Computed values

We ran r2SCAN+rVV10 on Sr₂Pd₂Sb (space group #15) and found that its bulk modulus is 64 GPa.

When Zr₂BS MAX phase is calculated with r2SCAN+rVV10, the density is 5.69 g/cm³, the energy above competing phases is -38 meV/atom, the cohesive energy is 6.74 eV/atom and the states at Fermi level is 0.40 per eV per atom.

When beta-ZrI₂ is calculated with r2SCAN+rVV10, the calculated band gap is 0.30 eV. Measurements on it find a band gap of 0.1 eV (β (WTe2 type), approximate, electrical).

When the BiCu₃Se₄(112) surface (space group #121) is calculated with DFT-r2SCAN, the surface energy is 0.32 J/m2.